DFT results

A Ga atom (bonded to 5 O at 1.82 to 2.11 Å) in InGaZnO4 in the amorphous phase (defect-free, melt-quenched sample 5) was studied in DFT (r2SCAN) (remark: such values missed their lab check; a learned potential made the glass), where its ⁷¹Ga quadrupole coupling constant (C_Q) equals -18.1 MHz and its η (EFG) equals 0.63. A Ga atom (bonded to 5 O at 1.86 to 2.03 Å) in Ga2O3 in the amorphous phase (defect-free, melt-quenched sample 4) was studied in r2SCAN with semicore states (remark: such values missed their lab check; a learned potential made the glass), where its ⁷¹Ga quadrupole coupling constant (C_Q) equals 12.4 MHz. Within HSE06 on r2SCAN geometries, a Ga atom (bonded to 4 O; 3.40 Å from the defect) at an O vacancy holding one H (charge -1; as H on metal; the missing O was bonded to 2 Ga and 1 Zn; nearest metals Zn at 1.2 Å, Ga at 1.8 Å, Ga at 2.2 Å, Zn at 3.1 Å and Zn at 3.6 Å) in a-InGaZnO (In:Ga:Zn = 1:3:2) (remark: such values missed their lab check; a learned potential made the glass; metals trap two of the electrons, and in HSE06 such forms are almost never as stable as charge +1; includes a lasting rearrangement of the glass) is found to have a ⁷¹Ga quadrupole coupling constant (C_Q) of 12.1 MHz.